Simulation summary

Q: What does HISS give for a vacancy of O next to interstitial H in InGaZnO4 [P2/m] (with its cations ordered, on the O site with 1 Ga + 3 In neighbours at a mean 2.15 Å, net spin 0 μB at charge +3 and 1 μB at charge +2, in a metastable form at charge +2) (remark: one charge is never the lowest (negative U); the pair isn't bound at some charges; an unsure charge correction; this method missed its lab check)?
A: The ε(+3/+2) − E_v is 3.35 eV and the E_c − ε(+3/+2) is 0.70 eV.

Q: What does r2SCAN+rVV10 give for Ir_n (n = 2) on an α-cristobalite SiO2(101) slab carrying 4.9 surface Si-CH3 units per nm² (lowest heaped or upright form)?
A: The min. d(Ir–Ir), intracluster is 2.21 Å, the shortest adsorbate–O(surface) distance is 2.23 Å, the total Bader charge of the cluster is -0.03 e, the net spin magnetization of the cluster by Hirshfeld partitioning is 3.9 μB and the cluster–substrate binding energy excluding the relaxation of the detached cluster (positive = bound) is 1.15 eV.